Simulation summary

Compound	Space group	Functional	Crystallographic density Dx [g/cm3]	Formation energy ΔEcp relative to the most competing phases [meV/atom]	Cohesive energy [eV atom⁻¹]	lab value
BaPo	Fm-3m	DFT (r2SCAN)	6.16	-281	3.99	density 6.3 g/cm³ (halite type)